Ba2Bi2O5 (space group Pnnm) | r2SCAN+U | shear elastic modulus 28 GPa | modulus of elasticity in tension 74 GPa
MgTiGe3O9 (space group R-3), (2-1-13) surface | r2SCAN | surface energy per unit area 1.23 J m-2
WSi2N4 (space group R3m) | HSE06 | theoretical Eg^dir 3.00 eV | theoretical band gap in the presence of spin-orbit coupling 2.57 eV
Ca23PdSn4O32 (space group Cmmm) | r2SCANh | V/N 14.2 Å³/atom
tetragonal TlInTe2 (space group I4/mcm) | HSE06 | theoretical electronic band gap 0.94 eV [observed: band gap 0.86 eV (indirect)]
Ge3Sb4O12 (space group I-43d) | r2SCAN | bulk modulus K 37 GPa
Rb2LiCuMg2Te4 (space group C222) | r2SCAN+rVV10 | theoretical electronic band gap 2.54 eV
Ag2CrO4 (space group Fddd), (110) surface, no spin | r2SCAN | surface energy per unit area 0.53 J m-2
Zr3V2Si3C (space group P6_3/mcm), (11-20) facet | PBEsol | work function 4.28 eV
CrTa12O33 (space group C2), (20-1) facet, spin polarization neglected | r2SCAN (remark: may be polar) | surface energy per unit area 1.16 J m-2
NaZr4C2O4 (space group P2/m) | r2SCAN | theoretical density 5.16 g/cm^3 | formation energy with respect to competing phases 102 meV/atom | cohesive energy 6.92 eV per atom | density of states at the Fermi energy 0.16 per eV per atom
Ba3AlHO4 (space group Pnma) | DD-RSH-CAM with spin-orbit coupling | theoretical electronic band gap 6.42 eV
TiNiZn2 (space group F-43m) | r2SCAN | total magnetic moment per atom 0.00 μ_B/atom
Ta2HgC (space group P-3m1) | PBEsol | bulk modulus K 192 GPa
Bi3SbTeSe3S4 (space group Cm) | vdW-DF-cx | V/N 26.1 Å³/atom
LiFe2Pd2 (space group I4/mmm) | r2SCAN | maximum local magnetic moment 3.18 Bohr magnetons | Js 1.19 T | Fermi-level spin polarization magnitude 74 % | energy of the lowest non-ferromagnetic order relative to the ferromagnetic state 20 meV per magnetic atom